First-principles data

compound & space group & case & functional & remark & result & experiment \\
\hline
SrRuO3 & I4/mcm & at 4.5 GPa & PBEsol+DMFT & - & largest lasting moment of a d shell in the paramagnet 1.155 μB; largest instantaneous moment of a d shell 1.825 μB; mass enhancement of the quasiparticles 2.502 & - \\
Co2LiIO6 & R3 & - & PET-OMat-S (machine-learned potential) & without LO-TO splitting & highest zone-center phonon 583 cm⁻¹ & - \\
TlRbLa2O4 & P-6m2 & - & optB88-vdW & - & elastic constant C33 104.2 GPa; elastic constant C44 18.17 GPa; Poisson's ratio (Hill average) 0.316; longitudinal speed of sound in a polycrystal 4.135 km/s; transverse speed of sound in a polycrystal 2.145 km/s; elastic Debye temperature 264.9 K & - \\
FeCoAl & P63/mmc & - & PBEsol+SOC & - & density of states within about 0.2 eV of the Fermi level 0.858 states/eV per atom; largest spin moment on one atom 2.293 μB; largest orbital moment on one atom, in size 0.058 μB & - \\
C6H15N3O7 & P21 & 1.5 GPa & r2SCAN+D3(BJ) & without LO-TO splitting & highest zone-center phonon 3449 cm⁻¹ & - \\
Sc4InN5 & I4/m & ε_biax = -0.75% in the (001) plane & optB88-vdW & - & hole mass (harmonic mean over directions) 0.453 m_e & - \\
Al5PdY & P4/mmm & uniaxial strain ∥ [100]: +1% & DFT-HSE06 & - & calculated band gap 0.00 eV & - \\
HgZnSe2 & Cm & -0.75% uniaxial strain along [11-20] & DFT-HSE06 & - & calculated smallest direct gap 0.725 eV; energy relative to the unstrained cell 0.009 meV/atom; uniaxial stress, positive in tension -0.412 GPa & - \\
Eu2STe & P4/mmm & - & DFT-HSE06 & - & magnetic moment 3.50 μB per atom & - \\
C5H11NO2 & P21/c & 2 GPa & r2SCAN+D3(BJ) & - & lattice constant a 5.037 Å; lattice constant b 8.711 Å; lattice constant c 12.80 Å; density 1.412 g/cm³; mean distance to the nearest neighbour 1.124 Å; shortest distance from N to its first shell of neighbours 1.011 Å & - \\
Hg2BeSe2Te & P3m1 & - & MACE-MPA-0 (machine-learned potential) & - & elastic constant C44 13.92 GPa; Poisson's ratio (Hill average) 0.337; longitudinal speed of sound in a polycrystal 3.181 km/s; transverse speed of sound in a polycrystal 1.578 km/s; elastic Debye temperature 174.1 K & - \\
tetramanganese nitride & Pm-3m & - & MS1 & - & density of states within about 0.2 eV of the Fermi level 0.955 states/eV per atom; spin polarisation near the Fermi level 51.84 %; largest spin moment on one atom 2.980 μB & ordered moment 3.7 μB (for Mn, 300 K, corner Mn site, neutron diffraction) \\